Computed values

Task: estimate the HSE06+SOC result for valence-band holes in K2Li(NH2)3 [P42/m, tetragonal] (remark: The holes are so heavy that they may hop rather than move in bands, which the calculation assumes).
Answer: thermopower S with 1e+18 carriers/cm³ at room temperature 771 uV/K, thermopower S with 1e+19 carriers/cm³ at room temperature 572 uV/K, thermopower S with 1e+20 carriers/cm³ at room temperature 374 uV/K and thermopower S with 1e+21 carriers/cm³ at room temperature 177 uV/K

Task: estimate the HSE06+SOC result for valence-band holes in rubidium beryllium fluoroborate [R-3c, rhombohedral].
Answer: thermopower S with 1e+18 carriers/cm³ at room temperature 712 uV/K, thermopower S with 1e+19 carriers/cm³ at room temperature 514 uV/K, thermopower S with 1e+20 carriers/cm³ at room temperature 317 uV/K and thermopower S with 1e+21 carriers/cm³ at room temperature 128 uV/K

Q: What does r2SCAN+SOC give for mobile electrons in CuIn5Se4S4 [P-42m, tetragonal] (remark: The undoped crystal's own electrons and holes change the coefficient by 10 μV/K or more up to 10¹⁸ per cm³ at 900 K, and the second set's often at heavier doping and lower temperature too. Those values hang on the gap, and on giving electrons and holes the same relaxation time. r2SCAN usually makes a gap too narrow. HSE06 gives these bands a gap of 1.34 eV)?
A: The thermopower S with 1e+18 carriers/cm³ at room temperature is -253 uV/K, the thermopower S with 1e+19 carriers/cm³ at room temperature is -96 uV/K and the thermopower S with 1e+20 carriers/cm³ at room temperature is -28 uV/K.

Q: What does HSE06+SOC give for electrons in AgAsS [Pnma]?
A: The thermopower S with 1e+18 carriers/cm³ at room temperature is -464 uV/K, the thermopower S with 1e+19 carriers/cm³ at room temperature is -272 uV/K, the thermopower S with 1e+20 carriers/cm³ at room temperature is -123 uV/K and the thermopower S with 1e+21 carriers/cm³ at room temperature is -31 uV/K.

Task: estimate the HSE06+SOC result for mobile electrons in TaMnCoAl [F-43m, cubic].
Answer: thermopower S with 1e+18 carriers/cm³ at room temperature -622 uV/K, thermopower S with 1e+19 carriers/cm³ at room temperature -425 uV/K, thermopower S with 1e+20 carriers/cm³ at room temperature -240 uV/K and thermopower S with 1e+21 carriers/cm³ at room temperature -121 uV/K

Q: What does HSE06+SOC give for valence-band holes in elpasolite dipotassium sodium hexafluoroaluminate (remark: The holes are so heavy that they may hop rather than move in bands, which the calculation assumes)?
A: The thermopower S with 1e+18 carriers/cm³ at room temperature is 826 uV/K, the thermopower S with 1e+19 carriers/cm³ at room temperature is 628 uV/K, the thermopower S with 1e+20 carriers/cm³ at room temperature is 430 uV/K and the thermopower S with 1e+21 carriers/cm³ at room temperature is 233 uV/K.

Q: What does r2SCAN+SOC give for valence-band holes in rosiaite-type calcium metaantimonate?
A: The thermopower S with 1e+18 carriers/cm³ at room temperature is 754 uV/K, the thermopower S with 1e+19 carriers/cm³ at room temperature is 556 uV/K, the thermopower S with 1e+20 carriers/cm³ at room temperature is 360 uV/K and the thermopower S with 1e+21 carriers/cm³ at room temperature is 181 uV/K.

Q: What does HSE06+SOC give for mobile electrons in barium magnesium niobate [P-3m1, trigonal]?
A: The thermopower S with 1e+18 carriers/cm³ at room temperature is -498 uV/K, the thermopower S with 1e+19 carriers/cm³ at room temperature is -306 uV/K, the thermopower S with 1e+20 carriers/cm³ at room temperature is -164 uV/K and the thermopower S with 1e+21 carriers/cm³ at room temperature is -96 uV/K.